First-principles data

amorphous In-Ga oxide (In:Ga = 1:5), Ga atom (bonded to 4 O at 1.81 to 1.91 Å), defect-free, quenched sample 4 by HSE06 on r2SCAN geometries (remark: such values missed their lab check; a learned potential made the glass) → NQCC C_Q for Ga-71 -22.9 MHz
Si-O bond cleavage in the Si(OH)3-OCH3 cluster model of deposited SiO2 by H3PO4 in aqueous solution, with 3 extra explicit water molecules and 1 M etchant, via an associative route by ωB97M-V/SMD//B3LYP-D4 (remark: this method missed its lab check) → Gibbs energy of activation at 25 °C taken as the largest increase from the reactants or any preceding minimum 66.8 kJ/mol, log10 of the per-bond transition state theory rate in s⁻¹ at 25 °C in 1 M etchant 1.1, log_10 of the per-bond second-order Eyring rate constant (M⁻¹ s⁻¹) at 25 °C in the dilute limit 1.1
reaction MoO2(acac)2* → MoO(acac)2* + O* on Mo(321) precovered with 7.8 O per nm², 1.67 nm² cell, acac: acetylacetonate by harmonic transition-state theory on rev-vdW-DF2 (remark: this method missed its lab check on clean surfaces' barriers; the barrier may be far too high, as the top wasn't joined to the reactant; no saddle, as the path falls straight to the products; may be too fast, as any rise to the separated fragments isn't counted) → log10(k_1/s⁻¹), forward step, T = 200 °C 7.1, log10(k_1/s⁻¹), forward step, T = 300 °C 7.7, log10(k_1/s⁻¹), forward step, T = 400 °C 8.1, log10 of the reactive sticking probability at 300 °C, assuming no blocking by the layer 0.0
cubic yttrium(III) oxide, Sc_Y, charge +1, spin 1/2, on the Y site with 6 O at a mean 2.28 Å, about C1 symmetry, nucleus: O with 4 Y at 2.23 to 2.35 Å, 2.98 Å from the atom with the most spin by DFT-HSE06 → l = 1 component of the spin population in the atom's PAW sphere 0.025 electrons
rutile GeO2 in P42/mnm, Ag on Ge's site, charge -1, spin 1, about D2h symmetry, nucleus: Ag with 6 O at 2.04 to 2.06 Å, part of the defect and with the most spin by DD-PBE0 on HSE06 geometries → spin density integrated over the atom's Voronoi cell 0.947 electrons
hydroxylated (001) face of anatase-phase TiO2 bearing 4.7 terminal OH groups per square nanometer, surface O atom (bonded to Ti, and to Al of the adsorbate; 0.1 Å below the adsorbate-free surface's top heavy atom) beside the adsorbed product of the step O-H* + AlMe2(OiPr) → O-AlMe(OiPr)* + CH4, adsorbed at an areal density of 0.78/nm² by PBEsol ΔSCF on r2SCAN+rVV10 geometries (remark: its lab check passed, but had no case like this; the real surface's full reconstruction is left out; the product may have lower forms) → BE(O 1s) relative to E_vac of the surface prior to adsorption (single-line experimental calibration) 535.58 eV, O 1s core-level shift with respect to the substrate line -0.11 eV
beta-gallia in #12, Fe_Ga–Al_Ga center, charge 0, spin 5/2, on the Ga site with 6 O at a mean 2.00 Å and the Ga site with 6 O at a mean 2.00 Å, about C1 symmetry, nucleus: O with 2 Ga at 1.87 to 2.01 Å, 1 Al at 2.00 Å and 1 Fe at 2.13 Å, 2.13 Å from the atom with the most spin by DFT-HSE06 → ¹⁷O A-tensor eigenvalue of smallest magnitude -6.51 MHz, ¹⁷O principal hyperfine coupling constant (middle by magnitude) -6.58 MHz, ¹⁷O HFC principal value A_ii (greatest in magnitude) -14.5 MHz, A_iso^core(¹⁷O) 1.88 MHz
Ir(111) (clean), band of the skeletal bend at CH bonded to two C and Ru (the higher in wavenumber of 2 such; one mode per cell) at the reacting site after the step Ru(EtCp)2 → C14H17Ru* + H* (Ru(EtCp)2 dissociates at a C-H bond of an ethyl's CH3), slab model with a cell area of 1.0 nm² by r2SCAN+rVV10 (remark: the product may have lower forms) → proportion of the band due to the named motion 19 %